{"compound": "SnGe3", "space_group": "Cm", "method": "LDA", "volume [Å³ per atom]": 24.6}
{"compound": "AlB4N5", "space_group": "Imm2", "system": "+2% biaxial strain in the (001) plane, other dimensions held", "method": "GFN1-xTB (tight binding)", "energy relative to the unstrained cell [meV/atom]": 11.66, "mean in-plane stress, positive in tension [GPa]": 13.02}
{"compound": "RbI2", "space_group": "C2/m, No. 12", "method": "vdW-DF2", "calculated band gap [eV]": 1.15}
{"compound": "ScCaGe2", "space_group": "Amm2, No. 38", "system": "using the YScGe2 cell parameters", "method": "HSE06", "calculated band gap [eV]": 0.00}
{"compound": "Lu2GeMoO8", "space_group": "I-4, No. 82", "method": "PET-MAD-S 1.6 (machine-learned potential)", "elastic constant C44 [GPa]": 28.87, "Poisson's ratio (Hill average)": 0.382, "longitudinal speed of sound in a polycrystal [km/s]": 5.138, "transverse speed of sound in a polycrystal [km/s]": 2.242, "elastic Debye temperature [K]": 334.5}
{"compound": "MnNb2Hf", "space_group": "Immm, No. 71", "method": "HSE06", "lowest optical phonon at the zone centre (negative if imaginary) [cm⁻¹]": 116.2}
{"compound": "VHfCN", "space_group": "P-6m2, No. 187", "system": "using the HfNbCN cell parameters", "method": "PBEsol", "remark": "doubtful: the average over energy may be far from the value at the Fermi level itself, and can even change the other way", "density of states within about 0.2 eV of the Fermi level [states/eV per atom]": 0.209}
{"compound": "MgCdGa4O8", "space_group": "F-43m", "system": "on the lattice of MgCdIn4O8", "method": "HISS", "calculated smallest direct gap [eV]": 3.655}